formula	case	functional	remark	reaction energy ΔEr with non-interacting reactants and non-interacting products [eV]
silicon dangling bond with two Si neighbors and one O neighbor, near the interface between Si(001) and HfSiO4	0.7 Å into the Si from interface 1, the upper (001) face of Si against HfSiO4, total charge 0, reaction: Si• + HF → Si-F + H	r2SCAN	one path at one site in one model; not checked against measurements	-0.17
•N≡Ga3 center near the Si3N4 interface with polar GaN surfaces	0.9 Å into the GaN from interface 2, the N face, (000-1), of GaN against Si3N4, total charge 0, reaction: N• + H2 → N-H + H	r2SCAN	one path at one site in one model; not checked against measurements	0.05
a Si dangling bond (backed by two Si and one O) near the interface of SiO2 on Si(001) under 1.5% biaxial compression	0.7 Å into the Si from interface 2, total charge 0, reaction: Si• + H2 → Si-H + H	r²SCAN+rVV10	one path at one site in one model; the same calculation in HSE06 missed its lab check	1.30
near-interface Ge dangling-bond defect backed by one Ge and two Si at SiO2 on relaxed Si0.25Ge0.75(001)	1.4 Å into the Si0.25Ge0.75 from interface 1, total charge 0, reaction: Ge• + HF → Ge-F + H	r²SCAN+rVV10	one path at one site in one model; not checked against measurements	1.17
a Ge dangling bond (backed by three Ge) near the interface of GeO2 on Ge(001) (model 2)	2.3 Å into the Ge from interface 1, total charge 0, reaction: Ge• + H2 → Ge-H + H	HSE06	one path at one site in one model; not checked against measurements	1.40
near-interface Ga dangling bond with three N back-bonds at Si3N4 on both polar faces of Al0.25Ga0.75N	0.6 Å into the Al0.25Ga0.75N from interface 1, the metal face, (0001), of Al0.25Ga0.75N against Si3N4, total charge 0, reaction: Ga• + HF → Ga-F + H	r²SCAN+rVV10	one path at one site in one model; a carrier stays in the bands, so the reacting atoms have another charge; not checked against measurements	-0.45